Q: What does r2SCAN+rVV10 give for polar orthorhombic (Pca21) Hf0.5Zr0.5O2 with Ce on 6.25% of the cation sites (stress-free, one quasi-random Hf15Zr15Ce2O64 cell)?
A: The effective coordination number of Ce is 6.7, the mean bond length of Ce is 2.263 Å, the effective coordination number of Hf is 6.8, the mean bond length of Hf is 2.136 Å, the effective coordination number of Zr is 6.7 and the mean bond length of Zr is 2.147 Å.